Calculated properties

According to transition-state theory on r2SCAN+rVV10, the reaction B-O + H2O → B-OH + H-O of one molecule with one B-O bond in borophosphosilicate glass with three B and two P to 14 Si (modelled as Si28B6P4O75) (at one 1.36 Å bond picked for a low product, with the attacked B bonded to 3 O, and the leaving O to 1 B and 1 Si at an angle of 149° to the bond) (remark: not checked against measurements; the glass is a bond-switching model; no tunnelling or back reaction) has a log10 prefactor (s⁻¹, incl. ZPE term, 900 °C) of 12.1.
At the transition-state theory on r2SCAN+rVV10 level, the reaction Si-O + H2O → Si-OH + H-O of one molecule with one Si-O bond in amorphous Y2Si2O7 (at one 1.57 Å bond picked for a low transition state, with the attacked Si bonded to 4 O, and the leaving O to 1 Si and 1 Y at an angle of 139° to the bond) (remark: not checked against measurements; a learned potential made the glass; other bonds change too; the highest of 2 saddles; includes the molecule's move from another atom, where it may react more easily; rough, as the saddle's unstable mode wasn't resolved; the attacked bond doesn't fully break; a higher saddle may lie on the way; no tunnelling or back reaction) shows a log10 prefactor (s⁻¹, incl. ZPE term, 25 °C) of 12.8, a log10 prefactor (s⁻¹, incl. ZPE term, 400 °C) of 12.8 and a log10 prefactor (s⁻¹, incl. ZPE term, 900 °C) of 12.8.
According to transition-state theory on r2SCAN+rVV10, the reaction Si-H + HF → Si-F + H2 of one molecule with one Si-H bond in hydrogenated amorphous silicon (a-Si:H) containing 10% hydrogen (H₁₂Si₁₀₈ supercell) (at one 1.49 Å bond picked as typical, with the attacked Si bonded to 2 H and 2 Si, and the leaving H to 1 Si) (remark: not checked against measurements; a learned potential made the glass; no tunnelling or back reaction) has a log10 prefactor (s⁻¹, incl. ZPE term, 25 °C) of 14.5, a log₁₀ k (k in s⁻¹, from the reactant complex, 400 °C) of 6.3, a log10 prefactor (s⁻¹, incl. ZPE term, 400 °C) of 13.7, a log₁₀ k (k in s⁻¹, from the reactant complex, 900 °C) of 9.2 and a log10 prefactor (s⁻¹, incl. ZPE term, 900 °C) of 13.4.
At the transition-state theory on r2SCAN+rVV10 level, the reaction Si-Si + HCl → Si-Cl + H-Si of one molecule with one Si-Si bond in Si₄₀C₄₄H₆₀ model of a-SiC:H at 42 at% H (at one 2.4 Å bond selected for low transition-state energy, attacked Si coordinated by 3 C and 1 Si, leaving Si by 3 C and 1 Si, its other bonds at 96°, 101° and 118° to the breaking bond) (remark: not checked against measurements; the glass is a bond-switching model; no tunnelling or back reaction) shows a log10 prefactor (s⁻¹, incl. ZPE term, 900 °C) of 12.6.
At the transition-state theory on r2SCAN+rVV10 level, the reaction Hf-O + H2O → Hf-OH + H-O of one molecule with one Hf-O bond in amorphous HfSiO4 (at one 1.98 Å bond picked as typical, with the attacked Hf bonded to 6 O, and the leaving O to 1 Si and 1 Hf at an angle of 134° to the bond) (remark: not checked against measurements; a learned potential made the glass; other bonds change too; includes the molecule's move from another atom, where it may react more easily; the attacked bond doesn't fully break; no tunnelling or back reaction) shows a log10 prefactor (s⁻¹, incl. ZPE term, 25 °C) of 13.0, a log10 prefactor (s⁻¹, incl. ZPE term, 400 °C) of 12.9 and a log10 prefactor (s⁻¹, incl. ZPE term, 900 °C) of 12.9.
At the transition-state theory on r2SCAN+rVV10 level, the reaction Si-N + H2O → Si-OH + H-N of one molecule with one Si-N bond in hydrogenated a-SiCN containing 39 atom % H (Si₃₆N₂₂C₂₈H₅₄ supercell) (breaking one 1.79 Å bond picked to give a low-energy product, where the target Si has 4 bonds to N and the outgoing N has 3 to Si, the breaking one meeting the others at 112° and 127°) (remark: not checked against measurements; the glass is a bond-switching model; no tunnelling or back reaction) shows a log10 prefactor (s⁻¹, incl. ZPE term, 25 °C) of 14.2, a log₁₀ k (k in s⁻¹, from the reactant complex, 400 °C) of 5.5, a log10 per-bond rate (s⁻¹, equilibrated with 1 bar of gas, 400 °C) of -11.7, a log10 prefactor (s⁻¹, incl. ZPE term, 400 °C) of 13.6, a log₁₀ k (k in s⁻¹, from the reactant complex, 900 °C) of 8.8 and a log10 per-bond rate (s⁻¹, equilibrated with 1 bar of gas, 900 °C) of -4.6.
At the transition-state theory on r2SCAN+rVV10 level, the reaction Si-H + HF → Si-F + H2 of one molecule with one Si-H bond in silicon-rich amorphous SiN:H containing 13 at.% hydrogen (modeled as Si₅₂N₅₆H₁₆) (at one 1.49 Å bond picked for a low transition state, with the attacked Si bonded to 1 H, 2 N and 1 Si, and the leaving H to 1 Si) (remark: not checked against measurements; the glass is a bond-switching model; no tunnelling or back reaction) shows a log10 prefactor (s⁻¹, incl. ZPE term, 25 °C) of 13.6, a log₁₀ k (k in s⁻¹, from the reactant complex, 400 °C) of 4.6, a log10 per-bond rate (s⁻¹, equilibrated with 1 bar of gas, 400 °C) of 2.2, a log10 prefactor (s⁻¹, incl. ZPE term, 400 °C) of 12.8, a log₁₀ k (k in s⁻¹, from the reactant complex, 900 °C) of 7.9 and a log10 per-bond rate (s⁻¹, equilibrated with 1 bar of gas, 900 °C) of 3.8.
According to transition-state theory on r2SCAN+rVV10, the reaction Si-O + HF → Si-F + H-O of one molecule with one Si-O bond in bond-switching model of amorphous SiO₂ at normal density (for one 1.64 Å Si–O bond selected for low product energy, attacked Si coordinated by 4 O, leaving O by 2 Si, Si–O–Si angle 143°) (remark: not checked against measurements; the glass is a bond-switching model; no tunnelling or back reaction) has a log10 prefactor (s⁻¹, incl. ZPE term, 900 °C) of 11.6.
According to transition-state theory on r2SCAN+rVV10, the reaction Si-O + NH3 → Si-NH2 + H-O of one molecule with one Si-O bond in porous OSG low-k dielectric (SiCOH) with Si:CH3 = 3:2 (represented by Si₂₇C₁₈O₄₅H₅₄) (single typical site: bond length 1.63 Å, Si under attack with 4 O neighbors, departing O with 2 Si neighbors and a bond angle of 137°) (remark: not checked against measurements; the glass is a bond-switching model; rough, as the saddle's unstable mode wasn't resolved; no tunnelling or back reaction) has a log10 prefactor (s⁻¹, incl. ZPE term, 25 °C) of 12.2, a log₁₀ k (k in s⁻¹, from the reactant complex, 400 °C) of 1.7, a log10 per-bond rate (s⁻¹, equilibrated with 1 bar of gas, 400 °C) of -7.7, a log10 prefactor (s⁻¹, incl. ZPE term, 400 °C) of 12.1, a log₁₀ k (k in s⁻¹, from the reactant complex, 900 °C) of 6.1 and a log10 per-bond rate (s⁻¹, equilibrated with 1 bar of gas, 900 °C) of -2.4.
According to transition-state theory on r2SCAN+rVV10, the reaction Si-O + HCl → Si-Cl + H-O of one molecule with one Si-O bond in Si₃₆F₈O₆₈ model of FSG (SiOF) containing 7 atom % F (at one 1.62 Å bond picked for a low product, with the attacked Si bonded to 1 F and 3 O, and the leaving O to 2 Si at an angle of 135° to the bond) (remark: not checked against measurements; the glass is a bond-switching model; no tunnelling or back reaction) has a log10 prefactor (s⁻¹, incl. ZPE term, 900 °C) of 10.9.
At the transition-state theory on r2SCAN+rVV10 level, the reaction Si-O + NH3 → Si-NH2 + H-O of one molecule with one Si-O bond in amorphous-phase Al₂SiO₅ (at one 1.57 Å bond chosen for a low-energy saddle point, where the Si under attack has 4 O neighbours and the leaving O has 1 Si and 1 Al, its other bond lying at 147° to this one) (remark: not checked against measurements; a learned potential made the glass; other bonds change too; includes the molecule's move from another atom, where it may react more easily; the attacked bond doesn't fully break; no tunnelling or back reaction) shows a log10 prefactor (s⁻¹, incl. ZPE term, 25 °C) of 14.0, a log10 prefactor (s⁻¹, incl. ZPE term, 400 °C) of 13.3 and a log10 prefactor (s⁻¹, incl. ZPE term, 900 °C) of 13.1.
At the transition-state theory on r2SCAN+rVV10 level, the reaction Zr-O + NH3 → Zr-NH2 + H-O of one molecule with one Zr-O bond in amorphous ZrO2 (at one 2.02 Å bond picked for a low transition state, with the attacked Zr bonded to 6 O, and the leaving O to 3 Zr at angles of 130° and 132° to the bond) (remark: not checked against measurements; a learned potential made the glass; other bonds change too; includes the molecule's move from another atom, where it may react more easily; the attacked bond doesn't fully break; no tunnelling or back reaction) shows a log10 prefactor (s⁻¹, incl. ZPE term, 25 °C) of 15.0, a log10 prefactor (s⁻¹, incl. ZPE term, 400 °C) of 13.9 and a log10 prefactor (s⁻¹, incl. ZPE term, 900 °C) of 13.6.
According to transition-state theory on r2SCAN+rVV10, the reaction Si-C + NH3 → Si-NH2 + H-C of one molecule with one Si-C bond in amorphous SiOCN containing 11 atomic percent hydrogen (modeled as Si₄₀O₄₀N₁₈C₁₀H₁₄) (Si–C scission at a site chosen as representative, 1.88 Å bond, target Si bound to 2 O, 1 N and 1 C, leaving-group C to 2 H and 2 Si at 106°, 106° and 129° to the cleaved bond) (remark: not checked against measurements; the glass is a bond-switching model; no tunnelling or back reaction) has a log10 prefactor (s⁻¹, incl. ZPE term, 25 °C) of 14.3, a log₁₀ k (k in s⁻¹, from the reactant complex, 400 °C) of -3.1, a log10 per-bond rate (s⁻¹, equilibrated with 1 bar of gas, 400 °C) of -10.5, a log10 prefactor (s⁻¹, incl. ZPE term, 400 °C) of 13.1, a log₁₀ k (k in s⁻¹, from the reactant complex, 900 °C) of 3.5 and a log10 per-bond rate (s⁻¹, equilibrated with 1 bar of gas, 900 °C) of -3.7.
According to transition-state theory on r2SCAN+rVV10, the reaction Si-O + NH3 → Si-NH2 + H-O of one molecule with one Si-O bond in hydrogen-free silicon oxycarbide glass with 9 atomic percent carbon (simulated as Si₄₂C₁₀O₆₄) (single typical site: bond length 1.61 Å, Si under attack with 4 O neighbors, departing O with 2 Si neighbors and a bond angle of 122°) (remark: not checked against measurements; the glass is a bond-switching model; no tunnelling or back reaction) has a log10 prefactor (s⁻¹, incl. ZPE term, 25 °C) of 15.4, a log₁₀ k (k in s⁻¹, from the reactant complex, 400 °C) of -0.2, a log10 per-bond rate (s⁻¹, equilibrated with 1 bar of gas, 400 °C) of -6.8, a log10 prefactor (s⁻¹, incl. ZPE term, 400 °C) of 14.3, a log₁₀ k (k in s⁻¹, from the reactant complex, 900 °C) of 5.7 and a log10 per-bond rate (s⁻¹, equilibrated with 1 bar of gas, 900 °C) of -1.7.
According to transition-state theory on r2SCAN+rVV10, the reaction Si-CH3 + NH3 → Si-NH2 + CH4 of one molecule with one Si-CH3 bond in OSG network (SiCOH) of composition Si₃₀C₁₀O₅₅H₃₀ with a third as many CH3 groups as silicon atoms (single site chosen for a low-energy transition state: bond length 1.83 Å, Si under attack with 3 O and 1 C neighbors, departing C with 3 H and 1 Si neighbors and angles to the bond of 110°, 111° and 112°) (remark: not checked against measurements; the glass is a bond-switching model; no tunnelling or back reaction) has a log10 prefactor (s⁻¹, incl. ZPE term, 900 °C) of 14.1.
According to transition-state theory on r2SCAN+rVV10, the reaction Si-O + HCl → Si-Cl + H-O of one molecule with one Si-O bond in low-k organosilicate glass (SiCOH) with a 1:1 CH3:Si ratio (Si₂₂C₂₂O₃₃H₆₆ supercell) (for one representative 1.63 Å Si–O bond, attacked Si coordinated by 3 O and 1 C, leaving O by 2 Si, Si–O–Si angle 145°) (remark: not checked against measurements; the glass is a bond-switching model; rough, as the saddle's unstable mode wasn't resolved; no tunnelling or back reaction) has a log10 prefactor (s⁻¹, incl. ZPE term, 900 °C) of 11.5.